First-principles data

## the reactant complex of the gas-phase protolysis Sc(OH)Cl2 + H2O → Sc(OH)2Cl + HCl, singlet
r²SCAN-D4//ωB97X-D3(BJ) results
remark: not checked against measurements
enthalpy at 298 K relative to the separated reactants: -111.1 kJ/mol

## product complex of the gas-phase ligand exchange Hf(N(CH3)2)4 + AlI3 → Hf(N(CH3)2)3I + Al(N(CH3)2)I2, spin multiplicity 1
PBE0-D3(BJ)//ωB97X-D3(BJ) results
remark: not checked against measurements
enthalpy at 298 K relative to the separated reactants: -262.3 kJ/mol

## reactant complex of the gas-phase abstraction Ni(dmap)2 + OH → Ni(CH3N(CH2)CH2CH(CH3)O)(dmap) + H2O, doublet; dmap: 1-dimethylamino-2-propoxide
PW6B95-D3(BJ)//ωB97X-D3(BJ) results
remark: not checked against measurements
enthalpy at 298 K relative to the separated reactants: -140.1 kJ/mol

## reactant complex of the gas-phase oxidative addition Mo(CH2CHCH2)Cp(CO) + CH4 → MoH(CH2CHCH2)(CH3)Cp(CO), spin multiplicity 1
r²SCAN-D4//ωB97X-D3(BJ) results
remark: not checked against measurements
enthalpy at 298 K relative to the separated reactants: -28.2 kJ/mol

## intermediate in the gas-phase ligand-exchange reaction CoCl2 + AlH(CH3)2 → CoHCl + Al(CH3)2Cl, quartet, with both the old and the new bonds
r²SCAN-D4//ωB97X-D3(BJ) results
remark: not checked against measurements
enthalpy at 298 K relative to the separated reactants: -157.4 kJ/mol

## reactant complex of the gas-phase oxygen transfer WCp2 + N2O → WOCp2 + N2, triplet spin state
ωB97M-V//ωB97X-D3(BJ) results
remark: not checked against measurements; strong spin-orbit coupling is left out
enthalpy at 298 K relative to the separated reactants: -9.5 kJ/mol

## the product complex of the gas-phase protolysis Ir(Me-amd)(CO)2 + CH3OH → Ir(CH3O)(CO)2 + HMe-amd, singlet; HMe-amd: N,N'-dimethylacetamidine, Me-amd: N,N'-dimethylacetamidinate
PBE0-D3(BJ)//ωB97X-D3(BJ) results
remark: not checked against measurements
enthalpy at 298 K relative to the separated reactants: -47.1 kJ/mol

## reactant complex of the gas-phase protolysis TaH3Cp2 + CH3C(O)OH → TaH2(CH3C(O)O)Cp2 + H2, spin multiplicity 1
PW6B95-D3(BJ)//ωB97X-D3(BJ) results
remark: not checked against measurements
enthalpy at 298 K relative to the separated reactants: -37.2 kJ/mol

## encounter complex in the gas-phase protolytic reaction of Ga(C2H5)3 with CH3SH yielding Ga(C2H5)2(CH3S) and C2H6, spin multiplicity 1
PW6B95-D3(BJ)//ωB97X-D3(BJ) results
remark: not checked against measurements
enthalpy at 298 K relative to the separated reactants: -45.7 kJ/mol

## reactant-side complex (gas-phase ligand exchange, MoH2(O)Cl2 + BH3 → MoH3(O)Cl + BH2Cl), spin multiplicity 1
PW6B95-D3(BJ)//ωB97X-D3(BJ) results
remark: not checked against measurements
enthalpy at 298 K relative to the separated reactants: -72.5 kJ/mol

## product complex of the gas-phase protolysis Mo(N(CH3)2)4 + HI → Mo(N(CH3)2)3I + HN(CH3)2, spin multiplicity 1
ωB97M-V//ωB97X-D3(BJ) results
remark: not checked against measurements
enthalpy at 298 K relative to the separated reactants: -123.1 kJ/mol

## encounter complex in the gas-phase protolytic reaction of Ta(CH3)3Cl2 with PH3 yielding Ta(CH3)2(PH2)Cl2 and CH4, spin multiplicity 1
PBE0-D3(BJ)//ωB97X-D3(BJ) results
remark: not checked against measurements
enthalpy at 298 K relative to the separated reactants: -9.1 kJ/mol